- CsNiBr$_{3}$ (space group Pm-3m, no. 221): r2SCAN+rVV10 B$_{0}$ 38 GPa
- GdAuSb (space group P63/mmc): r2SCAN+rVV10 B$_{0}$ 82 GPa
- BaGa$_{2}$Ge$_{2}$O$_{8}$ (space group C2/c, no. 15): r2SCAN+rVV10 B$_{0}$ 71 GPa
- BiRhSe (space group P2$_{1}$3, no. 198): r²SCAN B$_{0}$ 112 GPa
- CsLiZrSe3 (space group Cmcm), no spin: r²SCAN B$_{0}$ 32 GPa
- WReB (space group C2/m, no. 12): r²SCAN B$_{0}$ 354 GPa
- LiCaAs (space group Pnma): r²SCAN B$_{0}$ 46 GPa
- CsAu3O2 (space group P-3m1): r2SCAN+rVV10 B$_{0}$ 16 GPa